Calculated properties

gaseous BeMe2⁺, doublet, cation of: dimethylberyllium / ωB97X-D3(BJ) / charge on the Be atom from Hirshfeld population analysis (HPA): 0.59 e / least positive Hirshfeld group charge among the methyl ligands: 0.02 e / maximum Hirshfeld charge on a single methyl ligand: 0.39 e / net Hirshfeld spin population at the Be site: 0.16 / lowest Hirshfeld spin population among the CH3 ligands: 0.14 / Hirshfeld spin pop. per CH3 ligand (max): 0.70
gaseous BeF2⁺, doublet, cation of: beryllium difluoride / ωB97X-D3(BJ) / charge on the Be atom from Hirshfeld population analysis (HPA): 0.92 e / net charge on each F atom from Hirshfeld population analysis: 0.04 e / net Hirshfeld spin population at the Be site: -0.01 / Hirshfeld ρs per F atom: 0.51
gaseous BeCl⁺, singlet, cation of: beryllium monochloride / ωB97X-D3(BJ) / charge on the Be atom from Hirshfeld population analysis (HPA): 0.98 e / charge on the Cl atom from Hirshfeld population analysis (HPA): 0.02 e